Computed values

| formula | symmetry | system | functional | remark | result | experimental value |
|---|---|---|---|---|---|---|
| gamma-TiH | #131 | at 2.5 GPa | LDA | - | lattice constant a 2.860 Å; unit-cell edge length c 4.527 Å; theoretical density 4.383 g/cc; average nearest-neighbor distance 1.824 Å; minimum distance from Ti to its nearest neighbors 1.824 Å; longest Ti bond length in the first coordination shell 1.824 Å | - |
| trigonal TaW$_3$S$_6$Te$_2$ | #156 | +1.5% uniaxial strain parallel to [1$\bar{1}$00] | PBE+D3(BJ) | - | lattice constant a 3.264 Å; unit-cell edge length c 25.21 Å; theoretical density 8.508 g/cc; average nearest-neighbor distance 2.480 Å; minimum distance from S to its nearest neighbors 2.405 Å; longest S bond length in the first coordination shell 2.441 Å | - |
| TaN | P-62m | -3% biaxial strain in the (0001) plane | PBEsol | - | lattice constant a 5.029 Å; unit-cell edge length c 2.947 Å; theoretical density 15.05 g/cc; average nearest-neighbor distance 2.045 Å; minimum distance from N to its nearest neighbors 2.002 Å; longest N bond length in the first coordination shell 2.131 Å | unstrained TaN (ε, hexagonal, P-62m): a = 5.185, c = 2.908 Å (powder, Debye-Scherrer X-ray diffraction), density = 13800 kg/m³ |
| trigonal ScCrWO$_6$ | #150 | - | PBE+U | - | lattice constant a 8.788 Å; unit-cell edge length c 4.638 Å | - |
| rhombohedral GaSbP$_6$ | #160 | -1% (0001) biaxial strain | PBEsol | - | lattice constant a 7.194 Å; unit-cell edge length c 9.960 Å; theoretical density 4.210 g/cc; average nearest-neighbor distance 2.309 Å; minimum distance from Sb to its nearest neighbors 2.582 Å; longest Sb bond length in the first coordination shell 2.799 Å | - |
| tetragonal TiMoN$_2$ | #123 | - | PBE | - | lattice constant a 3.028 Å; unit-cell edge length c 4.307 Å; theoretical density 7.226 g/cc; average nearest-neighbor distance 2.141 Å | - |
| orthorhombic Nd$_3$Co$_2$Ge$_3$ | #63 | - | PBE | - | lattice constant a 4.249 Å; cell parameter along the b axis 11.00 Å; unit-cell edge length c 14.31 Å | - |
| tetragonal NaFeTi$_2$O$_6$ | #99 | - | PBE+U | - | lattice constant a 5.372 Å; unit-cell edge length c 4.609 Å | - |
| Pd2InSb | Pmn21 | - | r2SCAN | - | lattice constant a 3.937 Å; cell parameter along the b axis 6.134 Å; unit-cell edge length c 6.478 Å; theoretical density 9.542 g/cc; average nearest-neighbor distance 2.677 Å | - |
| monoclinic ordered Ga$_{0.5}$Al$_{0.5}$As$_{0.5}$P$_{0.5}$ | #8 | +1.5% uniaxial strain parallel to [100] | r2SCAN | - | lattice constant a 6.923 Å; cell parameter along the b axis 11.76 Å; unit-cell edge length c 6.828 Å; theoretical density 3.866 g/cc; average nearest-neighbor distance 2.395 Å; minimum distance from Ga to its nearest neighbors 2.376 Å | - |
| GeBiInTe$_4$ | - | isolated sheet | PBE | - | lattice constant a 4.296 Å; average nearest-neighbor distance 2.971 Å; thickness d from the bottommost to the topmost atom 10.98 Å | - |
| orthorhombic Ta$_2$NbSi$_6$ | #21 | - | PBEsol | - | lattice constant a 4.765 Å; cell parameter along the b axis 8.256 Å; unit-cell edge length c 6.560 Å; theoretical density 8.021 g/cc; average nearest-neighbor distance 2.566 Å; minimum distance from Nb to its nearest neighbors 2.595 Å | - |
| trigonal CoAg$_2$Al | #156 | - | PBEsol | - | lattice constant a 2.802 Å; unit-cell edge length c 8.572 Å; theoretical density 8.594 g/cc; average nearest-neighbor distance 2.564 Å; minimum distance from Co to its nearest neighbors 2.405 Å; longest Co bond length in the first coordination shell 2.802 Å | - |
| Pb3ZrTi2O9 | Cm | +1% biaxial strain in the (001) plane | PBEsol | - | lattice constant a 10.17 Å; cell parameter along the b axis 5.668 Å; unit-cell edge length c 6.932 Å; theoretical density 7.923 g/cc; average nearest-neighbor distance 2.014 Å; minimum distance from Zr to its nearest neighbors 1.969 Å | - |
| triclinic Hf$_2$ZrSnO$_8$ | #1 | +0.8% uniaxial strain parallel to [001] | PBEsol | - | lattice constant a 5.087 Å; cell parameter along the b axis 5.119 Å; unit-cell edge length c 5.407 Å; theoretical density 8.271 g/cc; average nearest-neighbor distance 2.040 Å; minimum distance from Zr to its nearest neighbors 2.040 Å | - |
| Al2FeBiO6 | R3, #146 | - | PBEsol | not the ground state | lattice constant a 5.169 Å; unit-cell edge length c 13.30 Å; theoretical density 6.715 g/cc; average nearest-neighbor distance 1.950 Å | - |
| trigonal Mg$_3$S$_2$Se | #164 | +2% (11$\bar{2}$0) biaxial strain | LDA | - | lattice constant a 3.738 Å; unit-cell edge length c 9.226 Å; theoretical density 3.264 g/cc; average nearest-neighbor distance 2.611 Å; minimum distance from Se to its nearest neighbors 2.675 Å; longest Se bond length in the first coordination shell 2.704 Å | - |
| Sc2InN3 | Immm | -2.4% uniaxial strain along [100] | PBE | - | lattice constant a 3.172 Å; cell parameter along the b axis 4.621 Å; unit-cell edge length c 9.697 Å; theoretical density 5.766 g/cc; average nearest-neighbor distance 2.230 Å; minimum distance from In to its nearest neighbors 2.311 Å | - |
| monoclinic ordered Al$_{0.5}$In$_{1.5}$NAs | #6 | -2.25% uniaxial strain parallel to [100] | PBEsol | - | lattice constant a 5.054 Å; cell parameter along the b axis 3.667 Å; unit-cell edge length c 8.100 Å; theoretical density 6.077 g/cc; average nearest-neighbor distance 2.182 Å; minimum distance from Al to its nearest neighbors 1.875 Å | - |
| rhombohedral HfNb$_3$WC$_5$ | #160 | +0.5% (0001) biaxial strain | PBEsol | - | lattice constant a 3.169 Å; unit-cell edge length c 38.38 Å; theoretical density 10.46 g/cc; average nearest-neighbor distance 2.218 Å; minimum distance from C to its nearest neighbors 2.170 Å; longest C bond length in the first coordination shell 2.282 Å | - |
| monoclinic ordered In$_{0.4}$Ga$_{0.6}$P$_{0.4}$As$_{0.6}$ | #8 | +1% (010) biaxial strain | PBEsol | - | lattice constant a 13.57 Å; cell parameter along the b axis 4.033 Å; unit-cell edge length c 10.05 Å; theoretical density 5.026 g/cc; average nearest-neighbor distance 2.447 Å; minimum distance from In to its nearest neighbors 2.541 Å | - |
| orthorhombic ordered NiGe$_{0.5}$Si$_{0.5}$ | #26 | - | PBE | - | lattice constant a 3.410 Å; cell parameter along the b axis 5.749 Å; unit-cell edge length c 5.299 Å; theoretical density 6.974 g/cc; average nearest-neighbor distance 2.319 Å; minimum distance from Si to its nearest neighbors 2.291 Å | - |
| monoclinic ordered Ta$_{1.5}$Nb$_{0.5}$O$_5$ | #6 | +2.4% (001) biaxial strain | LDA | - | lattice constant a 5.757 Å; cell parameter along the b axis 3.606 Å; unit-cell edge length c 11.72 Å; theoretical density 5.430 g/cc; average nearest-neighbor distance 1.848 Å; minimum distance from Ta to its nearest neighbors 1.801 Å | - |
| monoclinic BaMnAsCl | #8 | +2.4% (001) biaxial strain | rev-vdW-DF2 | - | lattice constant a 7.629 Å; cell parameter along the b axis 4.504 Å; unit-cell edge length c 6.907 Å; theoretical density 4.235 g/cc; average nearest-neighbor distance 2.667 Å; minimum distance from As to its nearest neighbors 2.600 Å | - |